Calculated properties

Formula; Case; Functional; Remark; Result
SiI2N(C(CH3)(NCH3))(CH3)_ad → Me-amd_ad + SiI2_ad at the Si-terminated (011) surface of MnP-structured RhSi (b < a < c); Me-amd: N,N'-dimethylacetamidinate; harmonic transition-state theory on RPBE//rev-vdW-DF2; -; "log10 of the forward rate coefficient in s⁻¹ at 200 °C 6.8; log10 of the forward rate coefficient in s⁻¹ at 300 °C 7.8; log10 of the forward rate coefficient in s⁻¹ at 400 °C 8.5; log10 of the reverse reaction rate per site in s⁻¹ at unit coverages and 300 °C 1.7"
intralayer Se interstitial in free-standing monolayer GaSe; -; rev-vdW-DF2; not checked against measurements; "charge-neutral formation energy relative to the elemental solid of Se 0.67 eV; ΔEf, neutral charge state, Ga-rich conditions 1.72 eV; ΔEf, neutral charge state, Se-rich conditions 0.67 eV"